1. Sr2SiO4 [I4/mmm, no. 139]: rigid-ion Morse (force field) bulk modulus 132 GPa
2. YPdGa2 [R-3m]: MACE-MPA-0 (machine-learned potential) bulk modulus 78 GPa
3. CdHgZnSe3 [Cm, no. 8]: Stillinger-Weber (force field) bulk modulus 56 GPa
4. Sc3Ni2Hg [P4/mmm, no. 123]: HSE06 bulk modulus 100 GPa